DFT (r2SCAN) gives VAu in P4/mmm (+3% uniaxial strain along [001], other dimensions held) (remark: doubtful) a mean nearest-neighbour (NN) spacing of 2.724 Å and a shortest bond length from Au to its first coordination sphere of 2.724 Å.
DFT (r2SCAN) gives rhombohedral ZrNb2MoC4 in R-3m a DOS within ~0.2 eV of EF of 0.354 states/eV per atom.
DFT (r2SCAN) predicts that rhombohedral CaRhCl6 in R-3 (+2.25% [0001]/[11-20] shear strain) has a DOS within ~0.2 eV of EF of 0.804 states/eV per atom, a strain energy of 0.745 meV atom⁻¹ and a shear stress σs of 0.447 GPa.
DFT (r2SCAN) predicts that triclinic Pb4Cu4TeSSe4 in P-1 (remark: doubtful: the gap is so narrow that the bands may be crossed or inverted) has a calculated Eg^dir of 0.259 eV.
DFT-PBEsol gives tetragonal Cs2Ba2PAs in P4mm (remark: without LO-TO splitting) a highest Γ-point phonon frequency of 183 1/cm.
SevenNet-0 (machine-learned potential) predicts that RuNi3Co3Al in R3m has a mean atomic volume of 11.4 Å³ per atom.
DFT (LDA) gives fcc cobalt (++−− spin pattern) a total magnetic moment per atom of 0.00 μB/atom. Experiment gives Co (fcc, Fm-3m) a saturation moment per atom of 1.7 μB (approximate value).
PBE+U gives Rb3MnFe2F9 in P4/mmm a calculated E_CBM − E_VBM over the mesh k-points only (may exceed the true Eg, taken as 0 if below 0.1 eV) of 3.25 eV.